{"compound": "amorphous In-Ga-Zn oxide (In:Ga:Zn = 1:1:4)", "system": "Zn atom (bonded to 4 O; 3.24 Å from the defect) at an O vacancy (charge 0; the missing O was bonded to 1 In, 1 Ga and 1 Zn; nearest metals In at 1.9 Å, Zn at 2.0 Å, Ga at 2.0 Å, Zn at 3.2 Å and Zn at 3.3 Å)", "method": "r2SCAN meta-GGA", "remark": "not checked against measurements; a learned potential made the glass; it may ionize in a larger cell; with the core hole its sign may differ", "initial-state Zn 1s binding-energy shift (relative to its element's mean in the defect-free film) [eV]": 0.10, "initial-state Zn 1s binding-energy shift (relative to the same atom without the defect) [eV]": 0.06}
{"compound": "low-density a-InGaZnO4 model with ρ = 5.53 g·cm⁻³", "system": "Zn atom (bonded to 4 O and 1 H; to 3 O without the defect; 1.74 Å from the defect) at an O vacancy holding two H (charge +2; as one H on metal and a hydroxyl; the missing O was bonded to 1 Ga and 2 Zn; nearest metals Ga at 2.1 Å, Zn at 2.2 Å, Zn at 2.5 Å, Zn at 3.3 Å and Ga at 3.9 Å)", "method": "r2SCAN meta-GGA", "remark": "not checked against measurements; a learned potential made the glass; without the cell's charged background, about 0.2 eV higher per unit of positive charge; with the core hole its sign may differ", "initial-state Zn 1s binding-energy shift (relative to its element's mean in the defect-free film) [eV]": 0.42, "initial-state Zn 1s binding-energy shift (relative to the same atom without the defect) [eV]": 0.35}
{"compound": "amorphous InZnO_x (In/Zn = 5/1)", "system": "Zn atom (bonded to 4 O; to 5 O without the defect; 2.49 Å from the defect) at an O vacancy holding one H (charge +1; as H on metal; the missing O was bonded to 3 In and 1 Zn; nearest metals In at 2.0 Å, Zn at 2.5 Å, In at 2.6 Å, In at 2.8 Å and In at 3.0 Å)", "method": "r2SCAN meta-GGA", "remark": "not checked against measurements; a learned potential made the glass; without the cell's charged background, about 0.2 eV higher per unit of positive charge; with the core hole its sign may differ", "initial-state Zn 1s binding-energy shift (relative to its element's mean in the defect-free film) [eV]": 0.88, "initial-state Zn 1s binding-energy shift (relative to the same atom without the defect) [eV]": 0.75}
{"compound": "amorphous GaZnO_x (Ga/Zn = 1/1)", "system": "Zn atom (bonded to 4 O; to 5 O without the defect; 3.39 Å from the defect) at an O vacancy holding one H (charge +1; as H on metal; the missing O was bonded to 1 Ga and 3 Zn; nearest metals Zn at 1.7 Å, Zn at 1.8 Å, Zn at 2.6 Å, Ga at 3.2 Å and Ga at 3.2 Å)", "method": "r2SCAN meta-GGA", "remark": "not checked against measurements; a learned potential made the glass; includes a lasting rearrangement of the glass; without the cell's charged background, about 0.2 eV higher per unit of positive charge; with the core hole its sign may differ", "initial-state Zn 1s binding-energy shift (relative to its element's mean in the defect-free film) [eV]": -0.32, "initial-state Zn 1s binding-energy shift (relative to the same atom without the defect) [eV]": 0.30}
{"compound": "amorphous indium gallium zinc oxide with an atomic ratio of In:Ga:Zn = 1:3:2", "system": "Zn atom (bonded to 4 O; to 5 O without the defect; 2.53 Å from the defect) at an O vacancy (charge 0; the missing O was bonded to 2 In, 1 Ga and 1 Zn; nearest metals In at 1.8 Å, In at 1.9 Å, Ga at 2.2 Å, Zn at 2.5 Å and Ga at 3.6 Å)", "method": "r2SCAN meta-GGA", "remark": "not checked against measurements; a learned potential made the glass; with the core hole its sign may differ", "initial-state Zn 1s binding-energy shift (relative to its element's mean in the defect-free film) [eV]": 0.25, "initial-state Zn 1s binding-energy shift (relative to the same atom without the defect) [eV]": 0.31}
{"compound": "amorphous GaZnO_x (Ga/Zn = 1/5)", "system": "Zn atom (with a share of the trapped electrons; neighbours O at 1.94, 1.95 and 1.99 Å; nearest metal Zn at 2.58 Å; 2.07 Å from the defect) at an O vacancy (charge 0; the missing O was bonded to 4 Zn; nearest metals Zn at 1.5 Å, Zn at 1.7 Å, Zn at 2.0 Å, Zn at 2.1 Å and Zn at 2.8 Å)", "method": "r2SCAN meta-GGA", "remark": "not checked against measurements; a learned potential made the glass; with the core hole its sign may differ", "initial-state Zn 1s binding-energy shift (relative to its element's mean in the defect-free film) [eV]": 1.01, "initial-state Zn 1s binding-energy shift (relative to the same atom without the defect) [eV]": 0.89}
{"compound": "amorphous indium gallium zinc oxide with an atomic ratio of In:Ga:Zn = 1:3:6", "system": "Zn atom (bonded to 4 O; 3.39 Å from the defect) at an O vacancy (charge 0; the missing O was bonded to 1 Ga and 3 Zn; nearest metals Zn at 1.5 Å, Ga at 1.5 Å, Zn at 2.0 Å, Zn at 2.3 Å and Zn at 3.4 Å)", "method": "r2SCAN meta-GGA", "remark": "not checked against measurements; a learned potential made the glass; with the core hole its sign may differ", "initial-state Zn 1s binding-energy shift (relative to its element's mean in the defect-free film) [eV]": -0.03, "initial-state Zn 1s binding-energy shift (relative to the same atom without the defect) [eV]": 0.07}
{"compound": "amorphous indium gallium zinc oxide with an atomic ratio of In:Ga:Zn = 1:2:1", "system": "Zn atom (bonded to 4 O; 2.70 Å from the defect) at interstitial H (charge -1; as H on metal; nearest metals Ga at 1.7 Å, Zn at 1.7 Å, Ga at 2.5 Å, Zn at 2.7 Å and Ga at 3.0 Å)", "method": "r2SCAN meta-GGA", "remark": "not checked against measurements; a learned potential made the glass; usually not the lowest form at this charge; includes a lasting rearrangement of the glass; without the cell's charged background, about 0.2 eV higher per unit of positive charge; with the core hole its sign may differ", "initial-state Zn 1s binding-energy shift (relative to its element's mean in the defect-free film) [eV]": -0.01, "initial-state Zn 1s binding-energy shift (relative to the same atom without the defect) [eV]": 0.18}
{"compound": "amorphous In-Zn oxide (In:Zn = 1:3)", "system": "Zn atom (bonded to 4 O; 2.74 Å from the defect) at an O vacancy holding one H (charge +1; as H on metal; the missing O was bonded to 2 In and 2 Zn; nearest metals In at 2.1 Å, Zn at 2.2 Å, In at 2.5 Å, Zn at 2.7 Å and Zn at 2.7 Å)", "method": "r2SCAN meta-GGA", "remark": "not checked against measurements; a learned potential made the glass; without the cell's charged background, about 0.2 eV higher per unit of positive charge; with the core hole its sign may differ", "initial-state Zn 1s binding-energy shift (relative to its element's mean in the defect-free film) [eV]": 0.22, "initial-state Zn 1s binding-energy shift (relative to the same atom without the defect) [eV]": 0.25}
{"compound": "amorphous In-Ga-Zn oxide (In:Ga:Zn = 1:4:1)", "system": "Zn atom (bonded to 5 O; 2.92 Å from the defect) at an O vacancy holding one H (charge +1; as H on metal; the missing O was bonded to 3 Ga; nearest metals Ga at 1.8 Å, Ga at 2.0 Å, Ga at 2.2 Å, Ga at 3.1 Å and Zn at 3.1 Å)", "method": "r2SCAN meta-GGA", "remark": "not checked against measurements; a learned potential made the glass; without the cell's charged background, about 0.2 eV higher per unit of positive charge; with the core hole its sign may differ", "initial-state Zn 1s binding-energy shift (relative to its element's mean in the defect-free film) [eV]": -0.10, "initial-state Zn 1s binding-energy shift (relative to the same atom without the defect) [eV]": 0.03}
{"compound": "amorphous indium gallium zinc oxide with an atomic ratio of In:Ga:Zn = 1:1:2", "system": "Zn atom (bonded to 4 O; 3.69 Å from the defect) at an O vacancy (charge 0; the missing O was bonded to 2 Ga and 1 Zn; nearest metals Ga at 1.6 Å, Ga at 1.6 Å, Zn at 2.4 Å, Zn at 3.2 Å and Zn at 3.6 Å)", "method": "r2SCAN meta-GGA", "remark": "not checked against measurements; a learned potential made the glass; with the core hole its sign may differ", "initial-state Zn 1s binding-energy shift (relative to its element's mean in the defect-free film) [eV]": 0.22, "initial-state Zn 1s binding-energy shift (relative to the same atom without the defect) [eV]": -0.02}
{"compound": "amorphous indium gallium zinc oxide with an atomic ratio of In:Ga:Zn = 2:1:2", "system": "Zn atom (bonded to 4 O; 3.31 Å from the defect) at an O vacancy holding two H (charge 0; as two H on metals; the missing O was bonded to 3 In and 1 Ga; nearest metals Ga at 1.9 Å, In at 2.3 Å, In at 2.6 Å, In at 2.6 Å and Ga at 3.3 Å)", "method": "r2SCAN meta-GGA", "remark": "not checked against measurements; a learned potential made the glass; with the core hole its sign may differ", "initial-state Zn 1s binding-energy shift (relative to its element's mean in the defect-free film) [eV]": -0.13, "initial-state Zn 1s binding-energy shift (relative to the same atom without the defect) [eV]": -0.38}